DFT results

Calculations on polar o-ZrO2 with 6.25% of the cations replaced by Bi and 1.56% of the O sites left vacant as compensation (stress-free, one quasi-random Zr30Bi2O63 cell, lowest unconstrained path found for polarization reversal in 32 formula units) with DFT (LDA) (remark: not checked against measurements) yield a ΔEsw (switching barrier) of 29.8 meV per formula unit. Calculations on a free-standing (100) film of 6 cation layers cut from polar orthorhombic (Pca21) ZrO2 (polar axis c, with 2 × (O added as a peroxide) on each face per 26 Å² cell) with r²SCAN+rVV10 (remark: not checked against measurements) yield a mean cation–anion bond length in cation layer 1 (numbered from the surface, average of the two faces) of 2.109 Å, a mean cation–anion bond length in cation layer 2 (numbered from the surface, average of the two faces) of 2.134 Å and a mean cation–anion bond length in cation layer 3 (numbered from the surface, average of the two faces) of 2.139 Å.